Calculated properties

1. alpha-Al₂O₃ (space group R3̄c, rhombohedral), point defect Wᵢ, charge +2, spin 1, about S6 symmetry, nucleus: W with 6 O at 2.08 Å and 2 Al at 2.31 Å, part of the defect and with the most spin: DD-PBE0 on HSE06 geometries (remark: transition-metal guests' couplings missed their lab check; much of the isotropic part may be the PAW potential's error; the PAW potential made test molecules' isotropic parts too large; the orbital term is left out, and may be large; the isotropic part lacks core polarization) isotropic hyperfine parameter a for ¹⁸³W -241 MHz
2. zircon (ZrSiO₄), point defect Na_Zr, growth conditions chosen to minimise the dopant's formation energy, chemical potentials of -2.66 eV (Na) and -9.25 eV (Zr) referenced to the elements: r2SCAN with HSE06 band edges (remark: not checked against measurements) defect formation energy at the valence band maximum (q = +1) 6.79 eV, defect formation energy at the valence band maximum (q = 0) 8.24 eV, defect formation energy at the valence band maximum (q = -1) 8.61 eV